When tetragonal RhSn₂ (#140) is calculated with optB88-vdW, the density of states within about 0.4 eV of the Fermi level is 0.389 states/eV per atom.

When the neutral silver vacancy (V_Ag) (site 2 of 3) in tetragonal Mg₄Ag₃In (#123) (supercell size: 64 atoms) is calculated with LDA, the density of states within about 0.4 eV of the Fermi level is 0.280 states/eV per atom.

When a neutral Ga interstitial in In7GaAs7Sb (Cm) (32-atom cell, from the pure elements) is calculated with r²SCAN, the formation energy is 2.31 eV.

We ran BEEF-vdW on the (001) surface of monoclinic CaSe₂O₅ (#15) (thickness t = 5.4 Å) and found that its computed smallest direct gap is 3.955 eV.

We ran r2SCAN+D3(BJ) on Te substituting for I (3-fold site) in PtPbBi6I12 (R-3) (1 in 24) and found that its computed widest gap near the Fermi level is 1.335 eV and its computed gap between filled and empty levels is 0.000 eV.

When LaBrI2 (P21/m) is calculated with HSE, the computed band gap is 3.46 eV.

We ran HSEsol on monoclinic Ir₃SeSTe₄ (#8) and found that its computed band gap is 0.00 eV.

When an isolated sheet of trigonal PbZnSeTe (#156) (1-layer) is calculated with rVV10, the computed smallest direct gap is 1.136 eV.

When the (11-20) surface of Ga3AlPSb3 (P3m1) (8.4 Å film) is calculated with LDA, the computed smallest direct gap is 1.246 eV.

When the neutral oxygen vacancy (V_O) in trigonal Hf₆O (#162) (Hf-rich case, periodic cell with 28 atoms) is calculated with GGA-PBEsol, the formation energy is 0.07 eV.

When a molybdenum dopant on a cadmium site (Mo_Cd) in stannite Cu₂CdGeTe₄ (1/5 substitution) is calculated with r2SCAN50, the largest spin moment on one atom is 2.016 μB.

When a neutral hydrogen interstitial defect (Hᵢ) in rhombohedral Ta₂RuCoSi₂ (#166) (24 atoms per supercell, pure elements as reference) is calculated with r2SCAN+SOC (remark: doubtful: it includes the strain energy of another functional's geometry), the formation energy is -0.11 eV.

When a neutral In vacancy in Zr3TiIn3Se8 (R-3m) (30-atom cell) is calculated with GGA-PBEsol, the density of states within about 0.4 eV of the Fermi level is 0.494 states/eV per atom.

We ran GGA-PBEsol on a film with its surfaces parallel to the (110) planes of Pt₄Pd₅Zn₄ (thickness: approx. 14 Å, indexing: ordered cell) and found that its density of states within about 0.2 eV of the Fermi level is 0.620 states/eV per atom.

We ran LDA on S substituting for O (site 5 of 7) in Ba2Ti13O22 (Cmce) (1 in 44) (remark: doubtful: it includes the strain energy of another functional's geometry) and found that its substitution energy is 4.74 eV.

When a fluorine dopant on a nitrogen site (F_N) (next to 4 Hf and 2 Zr) in monoclinic Hf₃ZrN₂ (#12) (1/12 substitution) is calculated with r²SCAN, the lattice constant a is 11.84 Å, the lattice constant b is 3.243 Å, the lattice constant c is 11.23 Å, the mean distance from the doped site to its 6 nearest neighbours is 2.406 Å and the change in volume per atom is 0.312 %.